First-principles data

| crystal | symmetry | functional | remark | magnetic moment [μ_B/atom] |
|---|---|---|---|---|
| orthorhombic AsCs₂GeSb | Ima2, orthorhombic | r2SCAN+rVV10 | - | 0.0 |
| monoclinic S₄SbTl₂Y | P2/c, monoclinic | r²SCAN | - | 0.0 |
| monoclinic AsCdS₃ | C2/m, monoclinic | r2SCAN+rVV10 | - | 0.0 |
| monoclinic AlAs₂In₃Te₃ | Cm, monoclinic | HSE | - | 0.0 |
| Ho2SeS2 | Immm | r2SCAN+rVV10 | 4f moments left out | 0.0 |
| orthorhombic GeS₂Sn | Pmc2₁, orthorhombic | r2SCAN+rVV10 | - | 0.0 |
| orthorhombic Yb-Rh-In compound YbRhIn₄ | Pmma, orthorhombic | r²SCAN | - | 0.0 |
| half-Heusler LiMgSb | - | rev-vdW-DF2 | - | 0.0 |
| tetragonal barium beryllium arsenide BaBeAs₂ | I4/mmm, tetragonal | r2SCAN+rVV10 | - | 0.0 |
| tetragonal hafnium tantalum mercury telluride HfTaHg₅Te | P4/nmm, tetragonal | r2SCAN+rVV10 | - | 0.0 |
| HfTiSeS5 | Pm | r2SCAN+rVV10 | - | 0.0 |
| monoclinic calcium copper arsenide CaCu₂As₂ | C2/m, monoclinic | r²SCAN | - | 0.0 |
| USi3 | Pm-3m | r²SCAN | - | 0.0 |
| NaCo2P2 | I4/mmm | r²SCAN | - | 0.0 |
| monoclinic O₃PbTe | Cc, monoclinic | r²SCAN | - | 0.0 |
| SrSnSb2 | P4/mmm | r2SCAN+rVV10 | - | 0.0 |